Computed values

Formula  Space group  Theory  Theoretical least direct gap [eV]  Theoretical band gap with spin-orbit coupling [eV]  Theoretical least direct gap with spin-orbit coupling [eV]
YInI4  C2/m  HSE06  2.07  1.78  1.99